Crystal  Space group  Functional  Result
ordered Ta<sub>0.375</sub>Nb<sub>0.625</sub>N  P-6m2, hexagonal  PET-OMAD-S (machine-learned potential)  shear modulus (Hill average) 177.6 GPa; Young's modulus (Hill average) 445.6 GPa; elastic constant C11 520.5 GPa; elastic constant C12 201.1 GPa; elastic constant C13 184.9 GPa; elastic constant C33 539.5 GPa
Ti<sub>5</sub>Zn<sub>4</sub>Al  P4/mmm, tetragonal  PET-OMat-S (machine-learned potential)  shear modulus (Hill average) 45.97 GPa; Young's modulus (Hill average) 120.2 GPa; elastic constant C11 131.4 GPa; elastic constant C12 90.14 GPa; elastic constant C13 88.23 GPa; elastic constant C33 137.7 GPa
ordered InP<sub>0.25</sub>As<sub>0.25</sub>Sb<sub>0.5</sub>  Amm2, orthorhombic  DFT-r2SCAN  shear modulus (Hill average) 25.41 GPa; Young's modulus (Hill average) 65.43 GPa; Poisson's ratio (Hill average) 0.287; Vickers hardness (empirical estimate) 3.837 GPa; longitudinal speed of sound in a polycrystal 3.968 km/s; transverse speed of sound in a polycrystal 2.167 km/s
Ti2Ni2GeSi  Pmc21  MACE-MPA-0 (machine-learned potential)  shear modulus (Hill average) 79.03 GPa; Young's modulus (Hill average) 203.5 GPa; Poisson's ratio (Hill average) 0.288; longitudinal speed of sound in a polycrystal 6.463 km/s; transverse speed of sound in a polycrystal 3.529 km/s; elastic Debye temperature 489.9 K
Ba<sub>2</sub>IrPdIn<sub>4</sub>  Amm2, orthorhombic  PET-MAD-S 1.6 (machine-learned potential)  shear modulus (Hill average) 20.63 GPa; Young's modulus (Hill average) 53.83 GPa; Poisson's ratio (Hill average) 0.304; longitudinal speed of sound in a polycrystal 3.019 km/s; transverse speed of sound in a polycrystal 1.601 km/s; elastic Debye temperature 178.4 K
CoAuIn<sub>3</sub>  P3m1, trigonal  PET-OMat-S (machine-learned potential)  shear modulus (Hill average) 30.27 GPa; Young's modulus (Hill average) 80.98 GPa; elastic constant C11 113.8 GPa; elastic constant C12 68.74 GPa; elastic constant C13 57.43 GPa; elastic constant C33 156.3 GPa
V3PtRh4  Amm2  MACE-MPA-0 (machine-learned potential)  shear modulus (Hill average) 89.15 GPa; Young's modulus (Hill average) 235.6 GPa; highest zone-centre vibration of the computed cell 214.3 cm⁻¹; energy of mixing from V3Rh5 and V3Pt5 in the Amm2 structure -3.260 meV/atom; Poisson's ratio (Hill average) 0.322; longitudinal speed of sound in a polycrystal 5.486 km/s
CsIBrF  I4/mmm, tetragonal  PET-MAD-S 1.6 (machine-learned potential)  shear modulus (Hill average) 7.08 GPa; Young's modulus (Hill average) 18.87 GPa; highest zone-centre vibration of the computed cell 266.5 cm⁻¹; energy of mixing from CsI2F and CsBr2F in the P4/mmm structure -14.86 meV/atom; Poisson's ratio (Hill average) 0.332
Ru3Pd4  C2/m  PET-MAD-S 1.6 (machine-learned potential)  shear modulus (Hill average) 86.70 GPa; Young's modulus (Hill average) 227.8 GPa; highest zone-centre vibration of the computed cell 224.7 cm⁻¹; Poisson's ratio (Hill average) 0.314; longitudinal speed of sound in a polycrystal 5.134 km/s; transverse speed of sound in a polycrystal 2.674 km/s
Sc6Zr2Ag  P-62m  PET-OMat-S (machine-learned potential)  shear modulus (Hill average) 26.59 GPa; Young's modulus (Hill average) 70.02 GPa; elastic constant C11 95.53 GPa; elastic constant C12 56.37 GPa; elastic constant C13 38.73 GPa; elastic constant C33 114.3 GPa
MgHf<sub>4</sub>InN<sub>2</sub>  P-6m2, hexagonal  PET-OMat-S (machine-learned potential)  shear modulus (Hill average) 67.88 GPa; Young's modulus (Hill average) 171.0 GPa; elastic constant C11 232.5 GPa; elastic constant C12 71.14 GPa; elastic constant C13 67.45 GPa; elastic constant C33 193.8 GPa
ordered AuInTe<sub>0.25</sub>Se<sub>1.75</sub>  Pm, monoclinic  MACE-MPA-0+D3(BJ) (machine-learned potential)  shear modulus (Hill average) 8.51 GPa; Young's modulus (Hill average) 23.06 GPa; highest zone-centre vibration of the computed cell 223.7 cm⁻¹; energy of mixing from AuInTe2 and AuInSe2 in the I-42m structure 1.644 meV/atom; Poisson's ratio (Hill average) 0.355; longitudinal speed of sound in a polycrystal 2.337 km/s
Hf4NbMoC4N2  C2  PET-MAD-S 1.6 (machine-learned potential)  shear modulus (Hill average) 144.5 GPa; Young's modulus (Hill average) 363.9 GPa; highest zone-centre vibration of the computed cell 698.4 cm⁻¹; energy of mixing from Hf4NbMoN6 and Hf4NbMoC6 in the Amm2 structure -14.41 meV/atom; Poisson's ratio (Hill average) 0.260; longitudinal speed of sound in a polycrystal 6.159 km/s
ordered Cd<sub>0.75</sub>Hg<sub>0.25</sub>Se<sub>0.5</sub>Te<sub>0.5</sub>  Amm2, orthorhombic  PET-OMat-S+D3(BJ) (machine-learned potential)  shear modulus (Hill average) 12.19 GPa; Young's modulus (Hill average) 33.41 GPa; Poisson's ratio (Hill average) 0.370
ordered Cd<sub>0.25</sub>Hg<sub>0.25</sub>Zn<sub>0.5</sub>Te<sub>0.75</sub>Se<sub>0.25</sub>  Pm, monoclinic  DFT-PBEsol  shear modulus (Hill average) 17.95 GPa; Young's modulus (Hill average) 47.86 GPa; highest zone-centre vibration of the computed cell 200.8 cm⁻¹; energy of mixing from CdHgZn2Te4 and CdHgZn2Se4 in the Pm structure -4.209 meV/atom; Poisson's ratio (Hill average) 0.333; longitudinal speed of sound in a polycrystal 3.358 km/s
Fe<sub>5</sub>Co<sub>4</sub>  I4/mmm, tetragonal  MACE-MPA-0 (machine-learned potential)  shear modulus (Hill average) 96.22 GPa; Young's modulus (Hill average) 250.7 GPa; elastic constant C11 282.7 GPa; elastic constant C12 172.7 GPa; elastic constant C13 173.4 GPa; elastic constant C33 301.1 GPa